Calculated properties

When Ir32In15B32P (C2/m) is calculated with DFT-r2SCAN, the magnetization M is 0.00 μ_B/atom.
We ran r2SCAN+U on Ni5Zn4Te3O18 (C2/c) and found that its calculated E_g is 1.97 eV.
We ran r2SCAN+rVV10 on a (110)-oriented surface of zincblende beryllium telluride and found that its ionization potential (IP) is 5.48 eV.
We ran DFT-r2SCAN on Pd3K2Se4 (Fddd) and found that its E_form is -0.81 eV per atom.
When Ga3SiCN3 (Pm) is calculated with DFT-HSE06, the calculated min. direct gap is 3.89 eV and the calculated energy gap including spin-orbit interaction is 3.89 eV.
We ran DFT-r2SCAN on Cl_i in V5SiC2 (I4/mcm) and found that its relaxation volume of one Cl interstitial is 17.1 Å3 and its change in the cell's net magnetic moment due to a single chlorine interstitial is 0.00 μB.
When bromotrifluoromethane (P2_1) is calculated with r2SCAN+rVV10, the E_form is -1.44 eV per atom.
When Sc2Sb (P4/nmm) is calculated with r2SCAN+rVV10 (remark: the magnetic order is undecided), the maximum local magnetic moment is 0.31 μB, the spontaneous magnetization is 0.07 T, the abs((N_↑ − N_↓)/(N_↑ + N_↓)) at E_F is 11 % and the E(lowest non-FM order) − E(FM) is 2 meV per magnetic atom.
When Mg2Si2AsP3 (C2) is calculated with DFT-HSE06, the calculated min. direct gap is 1.92 eV and the calculated energy gap including spin-orbit interaction is 1.91 eV.
We ran HSE06 with spin-orbit coupling on PtSnTe (P213) and found that its difference between the direct and fundamental band gaps (HSE06+SOC) is 0.22 eV and its HSE06 band gap reduction due to spin-orbit coupling is -0.02 eV.
When the (20-21) surface of LiCl (P63mc) is calculated with r2SCAN+rVV10, the surface energy is 0.42 J m⁻².
We ran r2SCAN+rVV10 on a (001)-oriented surface of BiBa3As4 (Immm) and found that its work function φ is 2.21 eV.
We ran r2SCAN+rVV10 on (C6H13N2)(H2AsO4)·H2O (P-1) and found that its density is 1.82 g/cm^3, its energy relative to competing phases is 143 meV atom⁻¹ and its cohesive energy is 4.12 eV per atom.
We ran DFT-r2SCAN on a (101)-oriented surface of Ni2LaGeSb (P4/nmm) (without spin polarization) and found that its surface energy is 1.20 J m⁻².
When Sn2Bi2S5 (Pnma) is calculated with r2SCAN+rVV10, the density is 6.02 g/cm^3, the energy relative to competing phases is 32 meV atom⁻¹ and the cohesive energy is 3.50 eV per atom.
We ran DFT-r2SCAN on SnTiO4 (P2_12_12) and found that its energy of the self-trapped electron level below the conduction band edge is 0.93 eV, its energy gain on self-trapping of an excess electron is 0.30 eV and its electron self-trapping energy at a metal or metalloid site is 0.30 eV.
We ran r2SCAN+rVV10 on MnCu2Te2 (P2/c) and found that its E_form is -0.23 eV per atom.
When the (001) surface of Mn2Fe5Al (I4/mmm) is calculated with DFT-r2SCAN, the surface energy is 2.43 J m⁻².
When ZrCu16La7O32 (P1) is calculated with r2SCANh, the density is 6.58 g/cm^3 and the energy relative to competing phases is 16 meV atom⁻¹.
When Mg24Ni7PdO32 (Pm-3m) is calculated with r2SCAN+U, the shear modulus G is 127 GPa and the Young's modulus is 307 GPa.
We ran r2SCAN+rVV10 on neutral V_Se in Zn2CdSe3 (Cc) (Se-rich) and found that its ΔE_f is 3.04 eV.
When MgIn2GeN4 (Pmn21) is calculated with DFT-HSE06, the calculated min. direct gap is 2.10 eV.
We ran DFT-r2SCAN on Zn_i in Al4Hf2C5 (R-3m) (remark: with one Al atom pushed out of its site, with the framework broken) and found that its Zn–host binding energy for a single guest atom is -1.49 eV.
When Zn3MgSe4 (I-42m) is calculated with r2SCAN+rVV10, the elongation of the equilibrium morphology is 1, the particle flatness (Wulff model) is 1.02, the surface area fraction of the dominant form on the equilibrium crystal shape is 66 %, the weighted surface energy of the Wulff shape is 0.57 J m⁻², the formation energy at a particle size of 5 nm is -0.863 eV per atom and the Wulff crystal sphericity is 0.91.
We ran HSE06, as a correction to r2SCAN on a (100)-oriented surface of yttrium orthosilicate (C2/c) and found that its depth of the HSE06 conduction band minimum below the vacuum level is 0.84 eV and its HSE06-calculated ionization energy (IE) is 7.05 eV.
When Ti8N5 (P-4m2) is calculated with r2SCAN+rVV10, the average volume per atom is 11.5 Å3/atom.
We ran RPBE on the (001) surface of Mn5Ge2Si (Cmcm) (slab: large) and found that its E_ad of H using RPBE is -0.59 eV, its E_ad of S using RPBE is -1.88 eV and its hydrogen adsorption energy minus sulfur adsorption energy calculated with the RPBE functional is 1.30 eV.
We ran DD-RSH-CAM with spin-orbit coupling on GaY3O6 (Cmc2_1) and found that its calculated minimum direct energy gap less the fundamental gap with the dielectric-dependent range-separated hybrid DD-RSH-CAM is 0.11 eV.
We ran DFT-r2SCAN on TcAl7Y24O48 (P1) (remark: the magnetic order is undecided) and found that its magnetization M is 0.03 μ_B/atom.
We ran DFT-r2SCAN on Ti36Si18C18Cl (Amm2) (without spin polarization) and found that its density is 4.38 g/cm^3, its cohesive energy is 6.18 eV per atom and its total DOS at the Fermi energy is 0.398 per eV per atom.
When TbSnO3Cl (C2/m) is calculated with r2SCAN (on a learned potential's structures, which DFT didn't relax again where its forces were small, with any size correction from that potential's own relaxations), the migration energy E_m of H_i along the easiest route is 1.025 eV.
When MgAs2 (I4_122) is calculated with DFT-HSE06, the calculated E_g is 1.49 eV.